Calculated properties

Ca2(PO4)I in Pbcm was studied in a fit to the RPA's screening (on r²SCAN's bands), where its range-separation parameter μ equals 1.38 Å⁻¹.
Within r2SCAN, ZrIr$_{5}$AuAl$_{3}$ (001) in P4/mmm, #123 (different surface termination) is found to have a specific surface energy of 2.01 J m-2.
Pt$_{2}$Si in I4/mmm, #139 was studied in r²SCAN+rVV10, where its ΔE$_{f}$ equals -0.75 eV/atom. In the lab, it shows a formation enthalpy of -213 kJ/mol (298 K).
zinc-doped GaN with a dopant concentration of 10^17 cm⁻³, grown at 1150 °C and anion share 1 was studied in r²SCAN, where its Fermi level at room temperature equals 0.225 eV.